- wurtzite GaN (P63mc), Li on Ga's site next to interstitial Be, charge +1, spin 1/2, about Cs symmetry, nucleus: Ga with 4 N at 1.89 to 2.03 Å and 1 Li at 2.28 Å, 2.03 Å from the atom with the most spin: HSE (remark: the isotropic part lacks core polarization) A_iso(⁶⁹Ga) -91.6 MHz, b(⁶⁹Ga) (axial hf term, A∥ = a + 2b) 3.94 MHz